DFT results

r2SCAN meta-GGA gives TmMgAu in P-62m a density of 9.92 g/cm^3, an energy relative to competing phases of -36 meV atom⁻¹ and an electronic DOS g(E_F) of 0.65 per eV per atom.
r2SCAN meta-GGA gives TlTiSbO6 in P312 a density of 7.07 g/cm^3, an energy relative to competing phases of 31 meV atom⁻¹ and a cohesive energy of the solid of 4.84 eV/atom.
rev-vdW-DF2 gives Dy3P2 in P-3m1 a density of 7.26 g/cm^3, an energy relative to competing phases of 49 meV atom⁻¹ and an electronic DOS g(E_F) of 0.36 per eV per atom.
r2SCAN meta-GGA gives Ti2B3 in Cmcm a density of 4.56 g/cm^3, an energy relative to competing phases of 1 meV atom⁻¹, a cohesive energy of the solid of 6.62 eV/atom and an electronic DOS g(E_F) of 0.27 per eV per atom.
r2SCAN meta-GGA predicts that ZrTi2N in Cmmm has a density of 5.51 g/cm^3, an energy relative to competing phases of -13 meV atom⁻¹, a cohesive energy of the solid of 6.06 eV/atom and an electronic DOS g(E_F) of 0.37 per eV per atom.
r2SCAN+rVV10 predicts that La3Si6N11 in P4bm has a density of 4.90 g/cm^3, an energy relative to competing phases of -26 meV atom⁻¹ and a cohesive energy of the solid of 6.31 eV/atom.
r2SCAN meta-GGA predicts that TaWB in Cmcm has a density of 16.25 g/cm^3, an energy relative to competing phases of 21 meV atom⁻¹, a cohesive energy of the solid of 7.94 eV/atom and an electronic DOS g(E_F) of 0.29 per eV per atom.
r2SCAN meta-GGA predicts that A-type Pr2O3 in P-3m1 has a density of 6.88 g/cm^3 and an energy relative to competing phases of -446 meV atom⁻¹. In experiments on Pr2O3 (P-3m1), the density is 6.88 g/cm³ (trigonal).